DFT results

- As1 In7 N6 (P1), point defect S_N (site 3 of 6), 1 in 12: r2SCAN lattice parameter a 3.704 angstrom, unit-cell edge length b 8.199 angstrom, lattice constant c 9.022 angstrom, mean dopant-site bond length (CN = 4) 2.543 angstrom, relative change in volume per atom 4.245 %
- CePd2Zn3 (P6/mmm), Ni substituting for Zn, 1 in 18: LDA DOS near EF (about ±0.4 eV) 1.985 states/eV per atom, spin polarization P close to the Fermi level 11.61 %, net spin magnetic moment per cell 1.293 Bohr magnetons, maximum site-projected spin moment 0.503 Bohr magnetons